| compound | space group | system | theory | remark | theoretical band gap [eV] | expt. |
|---|---|---|---|---|---|---|
| lithium strontium niobium oxide Li2SrNb2O7 | I4/mmm | - | PBE+D2 | - | 1.63 | - |
| TiGe3O8 | C2/m | - | GGA-PBE | - | 1.75 | - |
| Cd-Zr-Ni-In compound CdZrNi2In | Cmmm | uniaxial strain ε = -1% along [001] | r²SCAN | - | 0.00 | - |
| zirconium selenide ZrSe2 | - | 2D sheet | HSE | - | 1.06 | - |
| Ta-Al compound Ta3Al | Pm-3n | - | LDA | - | 0.00 | Ta3Al (phase not stated): band gap = 0 eV (metallic, no gap) |
| AuCuAl2O4 | P-6m2 | - | HSE06+D3(BJ)-ATM | - | 2.16 | - |
| MoSeTe | P63mc | under 4 GPa | GW (G0W0@LDA) | doubtful | 0.69 | - |
| MgCaAsI | Pmm2 | - | PBE+D3 | - | 1.07 | - |
| cubic NiO | - | biaxially strained by -2.4% in the (001) plane | GGA-PBE | doubtful | 0.00 | unstrained NiO (Fm-3m): band gap = 3.6 eV |
| Ni-Pd compound NiPd | C2/m | - | GGA-PBE | - | 0.00 | - |
| cadmium bismuth bromide Cd2BiBr | P3m1 | - | HSEsol | - | 0.00 | - |
| Mn-Fe compound MnFe3 | Pmm2 | +1.6% equibiaxial strain in (010), other strain components zero | r²SCAN | - | 0.00 | - |
| cadmium tin zinc oxide Cd2SnZnO4 | Pm | biaxially strained by +1.2% in the (001) plane | PBE+D3(BJ) | - | 0.00 | - |
| lead gallium niobium oxide Pb2GaNbO6 | P4/mmm | keeping the Pb2InNbO6 lattice | HSE06@PBE | - | 3.17 | - |
| HfSiGe2 | Pm | - | GGA-PBEsol | - | 0.00 | - |
| alpha-Li3N | - | biaxially strained by -1% in the (0001) plane | PBE+D3 | - | 1.13 | unstrained Li3N (P6/mmm): band gap = 2.2 eV (300 K) |
| AlGaAsSb | Pmm2 | uniaxial [100] strain of +2%, laterally clamped | PBE+D3(BJ) | doubtful: the gap is so narrow that the bands may be crossed or inverted | 0.13 | - |
| SnCa2TeO6 | C2/m | keeping the Ca2TiTeO6 lattice | GGA-PBEsol | - | 1.57 | - |
| SnGeO2 | P4/nmm | - | LDA (VWN) | - | 0.87 | - |
| BiCdO2Cl | P21/m | uniaxial strain ε = +1% along [001] | HSE06@PBE | - | 3.99 | - |
| In2O3 | R-3c | at 15 GPa | PBE+rVV10L+U | - | 1.64 | In2O3 (corundum type, R-3c) at ambient pressure: band gap = 3.0 eV (approximate) |
| Sn8SSe7 | Cm | - | TASK | - | 1.34 | - |
| AlIn5P4As2 | Cm | - | HSE | - | 1.51 | - |
| rubidium selenide Rb2Se | Fm-3m | keeping the Rb2S lattice | PBE0 | - | 3.69 | - |